Calculated properties

[DFT-r2SCAN] Sr6Y3CdAg5 [Pmc2_1], middle one of the dopant pairs: minimum Cd–Cd separation = 4.541 Å
[DFT-r2SCAN] Y2Sc2CdIn11 [I4mm], middle one of the dopant pairs: minimum Cd–Cd separation = 4.518 Å
[DFT-r2SCAN] Sc25Cd2N27 [I4/mmm], middle one of the dopant pairs: minimum Cd–Cd separation = 4.572 Å